Calculated properties

crystal	space group	functional	E_form [eV/atom]
Sr3ZrTi2O9	P4/mmm	DFT (PBEsol)	-3.29